According to DFT-r2SCAN, a neutral selenium vacancy in Dy₃GaSe₂ [#71] (remark: 4f moments left out) has a change in total supercell magnetisation on introducing a vacancy of 0.00 μ_B.
According to DFT-HSE06, SrCa₆O(PO₄)₄ [#166] has a HSE06 bulk modulus of 95 GPa, a HSE06 shear modulus G of 45 GPa and a Young's modulus E from the HSE06 hybrid functional of 117 GPa.
At the DFT-r2SCAN level, LuFeCo₂ [#166] shows a formation enthalpy of -0.19 eV atom⁻¹.
At the DFT-r2SCAN level, the (10-12) surface of HfCu2P2 [P-3m1] shows a work function Φ of 4.37 eV.
According to DFT-r2SCAN, CdZn4Se5 [I-4] has a V/N of 23.8 Å³/atom.
According to r2SCAN+rVV10, Zn2GeSiAs4 [I-4] has an equilibrium crystal shape (ECS) elongation of 1.02, a flatness of the equilibrium crystal shape of 1, a fraction of the Wulff shape covered by the predominant {hkl} family of 38 %, a mean specific surface energy of the Wulff polyhedron of 0.93 J m-2, a nanoparticle formation energy (size 5 nm) of -0.082 eV atom⁻¹ and a sphericity of the Wulff shape of 0.95.
According to DFT-r2SCAN, interstitial Ca in In2Al4O9 [P-3c1] has a single-Ca insertion potential of -0.82 V, a relaxation volume of one Ca interstitial of 58.6 Å3 and a net cell magnetic moment change ΔM for one added Ca atom of 0.00 μ_B.
According to r2SCANh, skutterudite cobalt triphosphide has a theoretical lowest direct bandgap of 0.51 eV, a mass per unit volume of 4.48 g/cm^3 and an energy relative to the most stable decomposition products of -137 meV per atom. As measured, it has a density of 4.41 g/cm³ (skutterudite, 298 K, X-ray density).
According to DFT-r2SCAN, KCoN [#62] (no spin) has a V/N of 18.1 Å³/atom.
At the the study of a defect (r2SCAN, against HSE06's band edges) level, interstitial Se in ZrSiO4 [I41/amd] shows a defect formation energy for a midgap Fermi level, minimized over the allowed atomic chemical potentials of 7.56 eV and a ΔEf of the interstitial (EF at mid-gap, μ of the pure element) of 7.56 eV.
At the DFT-r2SCAN level, CaTa₂Ru₃ [#164] shows a V/N of 16.4 Å³/atom.
According to DFT-r2SCAN, the Nb₄Ni₂C (111) surface [#227] (no spin) has a surface energy of 2.61 J m-2.
According to DFT-r2SCAN, Cd₄TeSe₃ [#121] has a mass per unit volume of 5.57 g/cm^3, an energy relative to the most stable decomposition products of 8 meV per atom and an atomisation energy per atom of 2.47 eV atom⁻¹.
According to DFT-r2SCAN, LaRu₂SiC [#63] (no spin) has a theoretical band-gap energy of 0.00 eV.
At the DFT-r2SCAN level, Ca₂Rh₃Sb [#166] shows a V/N of 19.0 Å³/atom.
At the RPA, on RPBE's structures level, the Mg₂Zr₃TiC₂ (0001) surface [#160] (sites: 1) shows a H adsorption energy (RPA) of -1.37 eV, a RPA adsorption energy of OH of -2.78 eV and an adsorption energy difference (H minus OH) in the random phase approximation of 1.41 eV.